Crystal & Case & Theory & Remark & Combined IAO charge of all outer-sphere H2O molecules [e] \\
\hline
aqueous [Bi(HO2)(OH)(H2O)3]⁺ & roughly square pyramidal, singlet, ligand bound by 1 O, protonated at O; ligand, in any protonation state: peroxide & ωB97M-V/SMD//B3LYP-D4 with 12 explicit outer waters & - & 0.24 \\
aqueous [Ni(NH2OH)3(H2O)3]²⁺ & octahedral, triplet, ligand bound by 3 amine N, protonated at O on N ×3; ligand, in any protonation state: hydroxylamine & ωB97M-V/SMD//B3LYP-D4 with 12 explicit outer waters & - & 0.28 \\
[Zn(HO$_2$)$_2$(H$_2$O)$_3$] dissolved in water & trigonal bipyramidal, singlet, ligand bound by 2 O, protonated at O ×2; ligand, in any protonation state: peroxide & ωB97M-V/SMD//B3LYP-D4 with 12 explicit outer waters & - & -0.02 \\
[Ru(NH$_3$)(H$_2$O)$_5$]²⁺ in aqueous solution & octahedral, spin multiplicity 1 & ωB97M-V/SMD//B3LYP-D4 with 12 explicit outer waters & - & 0.51 \\
[ScF(OH)(H$_2$O)$_4$]⁺ dissolved in water & octahedral, spin multiplicity 1 & ωB97M-V/SMD//B3LYP-D4 with 12 explicit outer waters & - & 0.45 \\
aqueous species Co(C$_2$H$_3$N$_3$)(H$_2$O)$_5$³⁺ & octahedral, singlet, ligand bound by 1 ring N, protonated at ring N; ligand, in any protonation state: 1,2,4-triazole & ωB97M-V/SMD//B3LYP-D4 with 12 explicit outer waters & - & 0.89 \\
[HfF$_2$(H$_2$O)$_6$]²⁺ in aqueous solution & triangular dodecahedron, spin multiplicity 1 & ωB97M-V/SMD//B3LYP-D4 with 12 explicit outer waters & - & 0.78 \\
[VO(C$_2$HO$_4$)(OH)(H$_2$O)$_2$]⁺ dissolved in water & octahedral, singlet, ligand bound by 2 carboxyl O, protonated at carboxyl O; ligand, in any protonation state: oxalate & ωB97M-V/SMD//B3LYP-D4 with 12 explicit outer waters & a species often fell apart among outer waters & 0.64 \\
[Pb(HPO$_4$)(H$_2$O)$_3$] dissolved in water & pyramidal, with the ion at the apex, singlet, ligand bound by 1 phosphoryl O, protonated at phosphoryl O; ligand, in any protonation state: phosphate & ωB97M-V/SMD//B3LYP-D4 with 12 explicit outer waters & - & -0.12 \\
aqueous [Hf(C2H4NO2)(OH)4]⁻ & octahedral, singlet, ligand bound by 1 amine N and 1 carboxyl O; ligand, in any protonation state: glycinate & ωB97M-V/SMD//B3LYP-D4 with 12 explicit outer waters & - & -0.44 \\
[ZnF(H$_2$O)$_5$]⁺ dissolved in water & octahedral, spin multiplicity 1 & ωB97M-V/SMD//B3LYP-D4 with 12 explicit outer waters & - & 0.31 \\
aqueous species Cu(H$_2$O)$_6$³⁺ & octahedral triplet, two unpaired electrons & ωB97M-V/SMD//B3LYP-D4 with 12 explicit outer waters & a species often fell apart among outer waters & 1.10 \\
[VOF$_4$(H$_2$O)]− in water & octahedral, spin multiplicity 1 & ωB97M-V/SMD//B3LYP-D4 with 12 explicit outer waters & - & -0.10 \\
[Ru(C$_5$H$_7$O$_2$)(H$_2$O)$_4$]⁺ dissolved in water & octahedral, singlet, ligand bound by 2 carbonyl O; ligand, in any protonation state: acetylacetonate & ωB97M-V/SMD//B3LYP-D4 with 12 explicit outer waters & - & 0.22 \\
aqueous [Zn(C6H5O)(H2O)5]⁺ & octahedral, singlet, ligand bound by 1 phenolic O; ligand, in any protonation state: phenolate & ωB97M-V/SMD//B3LYP-D4 with 12 explicit outer waters & - & 0.23 \\
[Cd(C$_2$H$_8$N$_2$)(H$_2$O)$_4$]²⁺ in aqueous solution & octahedral, singlet, ligand bound by 2 amine N; ligand, in any protonation state: ethylenediamine & ωB97M-V/SMD//B3LYP-D4 with 12 explicit outer waters & - & 0.38 \\
[TeO$_2$F$_4$]²⁻(aq) & octahedral, spin multiplicity 1 & ωB97M-V/SMD//B3LYP-D4 with 12 explicit outer waters & - & -0.43 \\
[Ni(HPO$_4$)(H$_2$O)$_5$] dissolved in water & octahedral, triplet, ligand bound by 1 phosphoryl O, protonated at phosphoryl O; ligand, in any protonation state: phosphate & ωB97M-V/SMD//B3LYP-D4 with 12 explicit outer waters & - & 0.04 \\
[Ru(H$_2$P$_2$O$_7$)(H$_2$O)$_5$]⁺ dissolved in water & octahedral, doublet, ligand bound by 1 phosphoryl O, protonated at phosphoryl O ×2; ligand, in any protonation state: pyrophosphate & ωB97M-V/SMD//B3LYP-D4 with 12 explicit outer waters & - & 0.51 \\
[Ru(NO$_2$)(H$_2$O)$_5$]²⁺ in aqueous solution & octahedral, doublet, ligand bound by 1 N; ligand, in any protonation state: nitrite & ωB97M-V/SMD//B3LYP-D4 with 12 explicit outer waters & - & 0.76 \\
[B(C$_6$H$_4$O$_2$)(OH)$_2$]− in water & tetrahedral, singlet, ligand bound by 2 phenolic O; ligand, in any protonation state: catecholate & ωB97M-V/SMD//B3LYP-D4 with 12 explicit outer waters & - & -0.23 \\
[Co(NO$_2$)(H$_2$O)$_4$]⁺ dissolved in water & octahedral, quartet, ligand bound by 2 O; ligand, in any protonation state: nitrite & ωB97M-V/SMD//B3LYP-D4 with 12 explicit outer waters & - & 0.43 \\
[Hf(H$_3$SiO$_4$)$_2$(OH)$_2$(H$_2$O)$_2$] dissolved in water & octahedral, singlet, ligand bound by 2 O, protonated at O ×6; ligand, in any protonation state: silicate & ωB97M-V/SMD//B3LYP-D4 with 12 explicit outer waters & - & 0.26 \\
[Mg(C$_2$H$_3$O$_2$)(H$_2$O)$_5$]⁺ dissolved in water & octahedral, singlet, ligand bound by 1 carboxyl O; ligand, in any protonation state: acetate & ωB97M-V/SMD//B3LYP-D4 with 12 explicit outer waters & - & 0.32 \\
[Fe(H$_2$NSO$_3$)(H$_2$O)$_5$]²⁺ in aqueous solution & octahedral, sextet, ligand bound by 1 sulfuryl O; ligand, in any protonation state: sulfamate & ωB97M-V/SMD//B3LYP-D4 with 12 explicit outer waters & - & 0.76 \\